Calculated properties

## alpha-gallium(III) nitride, (Cd(Ga)–Fᵢ) defect complex, spin-1/2 center with charge -1 and roughly C1 symmetry
HSE results
sum of Cd atomic spin populations: 0.02 electrons
sum of F atomic spin populations: 0.04 electrons
sum of Ga atomic spin populations: -0.01 electrons
sum of N atomic spin populations: 0.94 electrons